First-principles data

With RPBE on r2SCAN geometries, we obtain for the recoil ejection of SiF3 from the surface of initially clean asymmetric-dimer Si(100)-p(2×2) with HF added to a coverage of 6.8 × 10¹⁴ cm⁻² (surface-normal impulse toward the vacuum on all of SiF3, linked to the slab by 1 Si–Si bond, its Si located 1.17 Å below the uppermost atom, 1.18 nm² cell at 0 K) (remark: the same calculation in r2SCAN missed its lab check on differences between elements' cohesive energies) a frozen-fragment dissociation energy for loss of neutral SiF3 of 2.79 eV.